First-principles data

- Ba<sub>3</sub>ZrNb<sub>5</sub>O<sub>12</sub> [P4/nmm]: r2SCAN average Bader volume per Ba atom 22.0 Å³, average Bader volume per Zr atom 10.2 Å³, average Bader volume per Nb atom 11.9 Å³, average Bader volume per O atom 12.7 Å³
- NaNdMo<sub>2</sub>O<sub>8</sub> [I-4]: r2SCAN basal-plane hole effective mass 2.5 m₀, hole eff. mass (c direction) 16 m₀
- Cu<sub>2</sub>Au<sub>2</sub>Zn<sub>3</sub> [R-3m]: r2SCAN real relative permittivity (n² − k²) at 633 nm -15, dielectric loss factor ε″ at 633 nm wavelength 5.7
- Na<sub>2</sub>SrNpO<sub>4</sub> [P2/m]: r2SCAN calculated bandgap 1.16 eV
- Sr<sub>2</sub>Au<sub>4</sub>InGa<sub>3</sub> [P-4m2]: r2SCAN perceptual lightness L* 87, CIE a* -2, CIELAB b* 4, CIE 1976 a,b chroma 4
- Y<sub>4</sub>Au<sub>3</sub>Si [Pmm2]: r2SCAN d<sub>NN</sub>(Au–Si) 2.79 Å, NN Au–Au separation 2.95 Å, d<sub>NN</sub>(Y–Au) 2.99 Å, d<sub>NN</sub>(Y–Si) 3.00 Å
- LiIrAl<sub>2</sub> [Fm-3m]: r2SCAN wavelength of the reflectance dip 520 nm, dip reflectivity R<sub>dip</sub> 34 %
- Cs<sub>2</sub>LiMnS<sub>4</sub> [Fddd]: HSE06 calculated bandgap 1.89 eV